r2SCAN+rVV10 gives a (11-20) 180° domain wall decorated with a nitrogen vacancy in wurtzite GaN (armchair IDB, q = +1, 1 defect per 114 Å² of wall, rigid planar wall motion) (remark: not checked against measurements) a total barrier to moving the same area of domain wall with no defect present of 2.263 eV. HSE06 on r2SCAN geometries gives an O atom (bonded to 1 Ga and 3 Zn; 2.88 Å from the defect) at an O vacancy holding two H (charge 0; as two H on metals; the missing O was bonded to 1 Ga and 3 Zn; nearest metals Ga at 1.8 Å, Zn at 2.0 Å, Zn at 2.7 Å, Zn at 2.8 Å and Zn at 3.1 Å) in a-GaZnO (Ga:Zn = 1:5) (remark: such values missed their lab check; a learned potential made the glass) a ¹⁷O QCC (C_Q) of -1.68 MHz. LAK on r2SCAN geometries predicts that an In atom (bonded to 5 O and 2 H; to 6 O without the defect; 2.31 Å from the defect) at an O vacancy holding two H (charge 0; as two H on metals; the missing O was bonded to 2 In and 2 Ga; nearest metals Ga at 1.8 Å, In at 2.3 Å, Ga at 2.5 Å, In at 2.6 Å and Ga at 3.5 Å) in amorphous In-Ga oxide (In:Ga = 3:1) (remark: such values missed their lab check, which had only other elements; a learned potential made the glass) has a ¹¹⁵In NQCC (C_Q) of -225 MHz. r2SCAN+rVV10//rev-vdW-DF2 gives the reaction HCl* → Cl* + H* on Ni-terminated δ-Ni2Si(100) (axes b < a < c) precovered with 5.7 Cl per nm² (cell cross-section 1.05 nm^2) (remark: not checked against measurements; an adsorbed state may be short-lived) a reaction energy relative to isolated adsorbed species, without coadsorbate interactions of -0.60 eV. binary-encounter-Bethe (BEB) theory on G0W0 levels//ωB97X-D3(BJ) gives gaseous Al2Cl6 (name: aluminium trichloride dimer) (remark: not checked against measurements) a total electron ionization cross section at 200 eV of 17.4 Å², a total electron ionization cross section at 500 eV of 9.89 Å² and a total electron ionization cross section at 1000 eV of 5.91 Å². r2SCAN + one-dimensional multiphonon theory with HSE06 coupling gives a Na-on-Al substitution in α-Al2O3 (M_tot = 3 μ_B at q = +1, M_tot = 2 μ_B at q = 0) (remark: the spin is unsure; such values missed their lab check badly, and real capture can be far faster) a σp(T = 300 K) for direct multiphonon capture of a hole at a defect of charge 0 of 4.6e-16 cm². LAK on r2SCAN geometries gives InP (F-43m) at 6.25% Hg occupancy of the In site (1.2×10²¹ Hg atoms per cm³) (periodic doping, neutral charge state, lattice vectors held at pristine r2SCAN+rVV10 values, SOC off) (remark: not checked against measurements) an energy shift of the top of the valence band on doping, with the cores of the host atoms lined up of 0.201 eV, a band-unfolding weight of the VBM state of 91 %, a mercury character of the valence band edge of 6.4 %, a host-core-aligned shift of the conduction band minimum (CBM) with doping of 0.049 eV, a CBM spectral weight of 100 % and a percentage contribution of mercury to the conduction band minimum (CBM) of 2.5 %. PBEsol ΔSCF on r2SCAN+rVV10 geometries gives an O atom (in CHO2; bonded to C, and to In of the surface; one of 2 alike) of the adsorbed product of the step OH* + HCOOH → O2CH* + H2O on hydroxylated (111)-oriented slab of bixbyite In2O3 with 3.4 bridged OH groups per nm² (surface coverage 0.56 nm⁻²) (remark: not checked against measurements; the product may have lower forms) an O 1s XPS chemical shift referenced to the O atom bonded to C in the free HCOOH molecule of -2.54 eV. r2SCAN+rVV10 gives the reaction Sn-O + HF → Sn-F + H-O of one molecule with one Sn-O bond in ZnSnO3 glass (one Sn–O site (2 Å) chosen for a low transition state, Sn attacked and bonded to 5 O, O leaving and bonded to 2 Sn and 1 Zn at 126° and 132° to the bond, measured in the product) (remark: a learned potential made the glass; the molecule falls apart with no barrier; the attacked bond doesn't fully break) a Bader atomic charge Q of the attacked tin centre of 2.56 e, a QTAIM charge of the leaving O atom of -1.29 e, a Bader effective charge of the F atom originating from the molecule of -0.80 e and a QTAIM charge of the transferred H atom of 0.64 e. PBEsol ΔSCF on r2SCAN+rVV10 geometries predicts that an F atom (bonded to 2 Ru of the surface) of the adsorbed product of the step WF6 → WF5* + F* on (0001) face of ruthenium with 25% of its hcp hollows filled by oxygen in a 2×2 superstructure (surface coverage 0.99 nm⁻²) (remark: not checked against measurements; the product may have lower forms) has a ΔBE(F 1s) vs. F bonded to W in WF6(g) (adsorbate-free surface work function Φ added) of -5.08 eV. LAK on r2SCAN geometries gives an O atom (bonded to 3 In and 1 Ga; 2.61 Å from the defect) at an O vacancy holding one H (charge -1; as H on metal; the missing O was bonded to 2 In and 1 Ga; nearest metals Ga at 1.6 Å, In at 1.7 Å, In at 2.4 Å, Zn at 3.3 Å and Zn at 3.7 Å) in a-In–Ga–Zn–O with cation ratio In:Ga:Zn = 5:1:6 (remark: such values missed their lab check; a learned potential made the glass; it may ionize in a larger cell; metals trap two of the electrons, and in HSE06 such forms are almost never as stable as charge +1) a ¹⁷O QCC (C_Q) of -3.36 MHz. r2SCAN+rVV10 gives HfCp(NMe2)3 adsorbed on aminated monoclinic HfO2(001), with 3.8 bridging NH2 and 3.8 bridging OH per nm² (not dissociated, surface concentration 0.95E14 cm-2) (remark: the surface is metastable, as it has a lower form) an adsorbate net charge from Bader analysis of 0.01 e and a vacuum level shift upon adsorption of -0.15 eV. HSE06 on r2SCAN geometries predicts that a Zn atom (bonded to 4 O; 2.84 Å from the defect) at an O vacancy with one H 2.5 Å away (charge -1; as H on metal; the missing O was bonded to 1 In and 3 Zn; the metals nearest to the vacant site are Zn at 1.5 Å, Zn at 1.7 Å, In at 2.1 Å, Zn at 2.1 Å and Zn at 3.1 Å) in a-InZnO (In:Zn = 1:3) (remark: such values missed their lab check; a learned potential made the glass; it may ionize in a larger cell; metals trap two of the electrons, and in HSE06 such forms are almost never as stable as charge +1; the sign means little, as η is near 1) has a zinc-67 quadrupolar coupling C_Q of 18.5 MHz. PBEsol at r2SCAN's lattice gives N on As's site next to a vacancy of As in zinc-blende GaAs [F-43m] (charge +1, C1 symmetry, local vibrational mode: the 2nd highest of 3) (remark: the cell may be too small) a harmonic vibrational frequency (64-site supercell, single k-point) of 427 cm⁻¹. r2SCAN+rVV10 gives the etch step *AuF + *F → AuF2(g) (the Au is an adatom, and takes F from the terrace) on F-covered Au(111) (3.4 F atoms per nm² on the terrace) (1.16 nm^2 surface supercell) (remark: not checked against measurements; the open-shell product is less sure) an Ea,overall (largest rise from any state to a later one, incl. desorption) of 2.70 eV. DD-RSH-CAM gives a Si-on-Mg substitution in ordered Mg0.75Cd0.25Te [P-43m] (ordered phase of the alloy) (remark: a charge may not be stable; a further charge may be stable) a lowest thermodynamically stable charge state of -2 e. r2SCAN+rVV10 on rescaled PBEsol geometries gives the surface step with line direction [-111] on the (211) plane of W [Im-3m] (no reconstruction, monolayer-high) (remark: this method missed its lab check; not converged with the slab's thickness or the k-mesh; depends on the convention for the terraces' area, here their perpendicular projection) an E_step per unit length (extrapolated to L → ∞ from terrace widths L = 6.7–15.6 Å) of 79.3 meV/Å. r2SCAN-D4/SMD//B3LYP-D4 predicts that Ge–Si bond oxidation in GeH2(SiH3)-SiH3 (SiGe cluster model) by aqueous H2O2 (multistep oxidation, 1 extra explicit water, 1 M etchant) (remark: this method missed its lab check; the change with temperature is unreliable; ωB97M-V's barriers for Ge and SiGe are far above those from measured etch rates) has a log10 of the Eyring rate constant per bond (s⁻¹) at 80 °C and 1 M etchant of -8.4. ωB97M-V/SMD//B3LYP-D4 gives the splitting of the Si–Si bond of the SiGe model cluster SiF3-Si(SiH3)2GeH3 in water with OH⁻ as the etching species (3 extra explicit H2O, [etchant] = 1 M, associative pathway) (remark: this method missed its lab check) an effective activation Gibbs energy at 25 °C (maximum rise above the lowest preceding minimum, reactants included) of 46.2 kJ mol⁻¹ and a log10 of the Eyring rate constant per bond (s⁻¹) at 25 °C and 1 M etchant of 4.7. HSE06 on r2SCAN+rVV10 geometries predicts that polar orthorhombic Hf0.5Zr0.5O2 (S.G. 29, Pca21), 1.56% O site vacancies, uncompensated ((001) film under +2% biaxial strain, one quasirandom Hf16Zr16O63 supercell, lowest of the unconstrained polarization-reversal paths found, 32 f.u. reversed) (remark: the saddle is unconfirmed) has a theoretical band gap Eg (at the transition state) of 2.37 eV. r2SCAN gives a Zn atom (bonded to 4 O; to 5 O without the defect; 3.71 Å from the defect) at an O vacancy holding one H (charge +1; as H on metal; the missing O was bonded to 3 Ga; nearest metals Ga at 1.6 Å, Ga at 2.0 Å, Ga at 3.0 Å, Ga at 3.1 Å and Zn at 3.3 Å) in a-GaZnO (Ga:Zn = 5:1) (remark: not checked against measurements; a learned potential made the glass; includes a lasting rearrangement of the glass; without the cell's charged background, about 0.2 eV higher per unit of positive charge; with the core hole its sign may differ) a Zn 1s binding energy shift in the initial-state approximation, relative to the Zn mean in the pristine film of -0.02 eV and an initial-state contribution to the Zn 1s binding energy shift, referenced to the same atom with no defect present of 0.10 eV. rev-vdW-DF2 gives a bilayer of α-In2Se3-type In2S3 (fourfold side up) on α-In2Se3-type In2S3 (fourfold side down) in AbBcA AcBbA stacking (under a normal load of 1 GPa, stacking sequence read from the bottom, uppercase = anion) (remark: not checked against measurements; a layer's own planes slip at some shifts, so it may keep its form only by symmetry) an energy (enthalpy) relative to AbBcA BaCcB stacking of 162.55 meV per unit cell and an interlayer distance between facing atomic planes of 3.505 Å. HSE06 predicts that interstitial O near the interface of amorphous Al2O3 on amorphous InGa3Zn2O8 (0.2 Å into the amorphous InGa3Zn2O8 from interface 1, bonded to 1 O at charge +2, bonded to 2 Ga + 2 Zn at charge -2) (remark: one site in one model; the glass itself may hold the carrier; the defect moves or rebonds away from this site; its depth differs with its charge; this method missed its lab check) has a 0/-2 CTL referenced to the VBM of amorphous InGa3Zn2O8 of 1.87 eV, an E_CBM(a-InGa3Zn2O8) − ε(0/-2) of 0.99 eV, a 0/-2 CTL referenced to the VBM of amorphous Al2O3 of 1.61 eV and an E_CBM(a-Al2O3) − ε(0/-2) of 3.83 eV. r2SCAN gives an O atom (bonded to 2 In and 1 Ga; to 3 In and 1 Ga without the defect; 2.64 Å from the defect) at an O vacancy (charge 0; the missing O was bonded to 3 In and 1 Ga; nearest metals In at 1.7 Å, In at 2.3 Å, Ga at 2.5 Å, Ga at 2.8 Å and In at 2.8 Å) in a-In–Ga–Zn–O with cation ratio In:Ga:Zn = 2:3:1 (remark: not checked against measurements; a learned potential made the glass; with the core hole its sign may differ) an O 1s binding energy shift in the initial-state approximation, relative to the O mean in the pristine film of -0.07 eV and an initial-state contribution to the O 1s binding energy shift, referenced to the same atom with no defect present of 0.00 eV. r2SCAN predicts that an In atom (with a share of the trapped electrons; neighbours O at 2.11, 2.12, 2.21, 2.48 and 2.48 Å; nearest metal In at 3.02 Å; 4.49 Å from the defect) at an O vacancy holding one H (charge -1; as H on metal; the missing O was bonded to 2 In, 1 Ga and 1 Zn; nearest metals Zn at 1.8 Å, Ga at 2.0 Å, In at 2.2 Å, In at 2.6 Å and In at 3.3 Å) in a-In–Ga–Zn–O with cation ratio In:Ga:Zn = 3:2:1 (remark: such values missed their lab check, which had only other elements; a learned potential made the glass; it may ionize in a larger cell; metals trap two of the electrons, and in HSE06 such forms are almost never as stable as charge +1; includes a lasting rearrangement of the glass; the sign means little, as η is near 1) has a ¹¹⁵In NQCC (C_Q) of -189 MHz and a η (EFG) of 0.85. r2SCAN gives Cr at an interstitial site in NiSi [Pnma] (remark: not checked against measurements; it pushes an atom of Ni off its site) a solution energy of Cr relative to bulk Cr of 1.96 eV. ωB97X-D3(BJ) predicts that the gas-phase protonolysis TS for TaCl4F + HF → TaCl3F2 + HCl (reaction path with spin multiplicity 1) has a Ta···Cl separation in the bond undergoing cleavage of 2.59 Å, an order of the breaking tantalum-chlorine bond from Mayer analysis of 0.56, a H···F separation in the bond undergoing cleavage of 1.20 Å, an order of the breaking hydrogen-fluorine bond from Mayer analysis of 0.38, a length of the forming Ta–F bond of 2.09 Å and a forming-bond Ta-F Mayer BO of 0.54. r2SCAN+rVV10 predicts that a single Ag adatom on a pseudomorphic Ag bilayer on the Mo(110) surface (remark: the added element's arrangement is assumed) has a shortest distance to an Ag atom at the most stable adsorption site of 2.74 Å, a height above the topmost atom of the clean surface at the most stable adsorption site of 2.00 Å, a net Bader charge at the lowest-energy adsorption site of 0.00 e and an absolute value of the Hirshfeld-projected spin moment on the adatom, most stable site of 0.00 μB. ωB97M-V/SMD//B3LYP-D4 gives INT1 on the aqueous pathway for OH⁻ scission of the Si–Si bond of the silicon model cluster Si(OH)3–Si(SiH3)3 (3 further explicit waters, etchant at 1 mol/L, associative path; at this point: adduct) a Wiberg index of the scissile Si–Si bond to the leaving group of 0.78, an IAO charge on the central Si atom of 1.60 e and an IAO charge on the leaving Si of -0.30 e. r2SCAN gives S substituting for Al at the coincidence interface of RuAl(110) with O-terminated α-quartz SiO2(0001) (most stable site, one solute atom per 1.26 nm², matched at 10:6 surface cells, rotated by 0°, SiO2 strained by 1.1% and -1%) (remark: an idealized interface, with no sites tried inside the SiO2; the partner has distorted; may not be fully relaxed; the host has moments that may be an artifact; the interface was relaxed in a higher electronic state) a nearest Ru neighbour distance from the S solute of 2.28 Å, a nearest Al neighbour distance from the S solute of 2.42 Å, a nearest O neighbour distance from the S solute of 3.13 Å, a Bader charge on the S solute atom of -0.89 e and a Voronoi polyhedral volume of the S solute atom of 17.6 Å^3. DD-RSH-CAM gives a Gd-on-Hf substitution in ordered Hf0.5Zr0.5O2 [P-1] (ordered phase of the alloy) (remark: this method missed its lab check; 4f levels left out) a charge-state transition level (1+/1-) referenced to the VBM of 1.54 eV and a charge-state transition level (1+/1-) under the CBM of 4.98 eV. r2SCAN+rVV10 predicts that the band of the O-H stretch of OH bonded to Si (the lower in wavenumber of 2 such; one mode per cell) at the reacting site after the step O-SiMe3* + Si2Cl6 → O-Si(SiCl3)Cl2* + SiMe3Cl (earlier: SiMe3(NMe2) binds at O-H and loses NMe2 as HNMe2; SiCl3 = trichlorosilyl) on Q³ α-cristobalite SiO2(101) surface (4.9 SiOH nm⁻²) (supercell cross-section 1.6 nm²) (remark: such values missed their lab check in r2SCAN+rVV10; the product may have lower forms) has a harmonic frequency ω of 3790 cm⁻¹, an anharmonic wavenumber estimated from a Morse potential of 3602 cm⁻¹ and a ν̃_harm with H replaced by ²H of 2760 cm⁻¹.